rubidium indium iodide Rb2InI3 (space group C2/m, No. 12) / r2SCAN+rVV10 / average Bader charge of Rb: 0.82 e / average Bader charge of In: 0.64 e / average Bader charge of I: -0.76 e